Calculated properties

triclinic C₃₂H₃₀N₄O₁₀ in #2
functional: HSE
computed band-gap energy: 3.70 eV

tetragonal Bi-2212 in #139
functional: r²SCAN+rVV10
formation energy: -1.89 eV per atom

monoclinic Br4 S2 Tl2 U1 in #12
functional: r²SCAN+rVV10
first-neighbor distance r(U–S): 2.36 Å
first-neighbor distance r(U–Br): 2.74 Å
first-neighbor distance r(Tl–S): 3.13 Å

V(SO4)2 in P1
functional: r²SCAN+U shifted to the HSE06 gap
long-wavelength index of refraction: 1.90
ε∞: 3.60
refractive index n (λ = 589 nm): 2.02
zero-frequency electronic birefringence Δn(0): 0.167
optical birefringence at 589 nm: 0.226
direct optical absorption onset E_onset at 1 μm⁻¹: 2.43 eV

monoclinic Al1 Ga3 Rh2 Sc2 in #8
functional: r²SCAN
spectral reflectance R(λ) at 450 nm: 46 %
spectral reflectance R(λ) at 550 nm: 49 %
spectral reflectance R(λ) at 633 nm: 55 %
spectral reflectance R(λ) at 650 nm: 56 %

PdAuTeO6 in C2/c
functional: r²SCAN shifted to the HSE06 gap
long-wavelength index of refraction: 3.21
ε∞: 10.3
refractive index n (λ = 589 nm): 2.01
zero-frequency electronic birefringence Δn(0): 0.920
optical birefringence at 589 nm: 2.295
direct optical absorption onset E_onset at 1 μm⁻¹: 1.54 eV

C20H14F2 in P21/c
functional: r²SCAN+rVV10
electron effective mass along b: 2.5 m_0
electron m* at 5° relative to the c axis: 3.8 m_0
electron effective mass at 5° from the normal to the bc plane: 8.8 m_0

rhombohedral Ag4 As2 Sr1 in #166
functional: HSE
computed band-gap energy: 0.00 eV

monoclinic Ge1 La4 Sb2 Te1 in #10
functional: r²SCAN+rVV10
elastic stiffness constant C46: 19.1 GPa

NaNbOCl4 in C2
functional: r²SCAN+rVV10
magnitude of the Nb quadrupole coupling constant: 122 MHz
maximum niobium nuclear quadrupole resonance (NQR) frequency: 20.2 MHz
EFG Vzz (O): -1.88 ×10²¹ V/m²
oxygen electric field gradient (EFG) asymmetry parameter: 0.52
magnitude of the O quadrupole coupling constant: 1.16 MHz
maximum oxygen nuclear quadrupole resonance (NQR) frequency: 0.332 MHz

Ba3In11 in Immm
functional: r²SCAN
⟨q_Bader⟩(Ba): 1.20 e
⟨q_Bader⟩(In): -0.33 e

Cu3In2(PO4)4 in P21/c
functional: r²SCAN
∂Eg/∂p: -11.8 meV/GPa
computed hydrostatic deformation potential of the gap (dE_g/dlnV): 1.09 eV
computed volume deformation potential of the minimum direct band gap: 1.29 eV
logarithmic derivative of the magnetic moment with respect to volume: -0.03
incompressibility K: 92.1 GPa